Calculated properties

When an N atom (bonded to 2 C and Sn; accepting an H bond from O) of intact adsorbed Sn(NMe2)4 on amorphous HfO2 with 6.7 OH per nm² (coverage 0.84 per nm²) is calculated with r2SCAN on r2SCAN+rVV10 geometries (remark: one small patch, and a learned potential made the glass; at best metastable, as a reacted form is lower; a bond of the surface opens), the ground-state QTAIM charge of N is -1.25 e, the Bader charge on N in the core-hole state, including the charge of the hole is -1.19 e and the increase in the adsorbate's Bader electron population with the core hole (an overestimate of the charge transfer) is 0.16. We ran RPBE-D3//r2SCAN+rVV10 on MoCl5 adsorbed on diamond(100)-(2×1), with one H on each dimer atom (coverage 0.99 per nm², intact) (remark: not checked against measurements; the gap nearly closes, so it's sensitive to the cell and method) and found that its ΔE_ads (negative means binding) is -0.73 eV.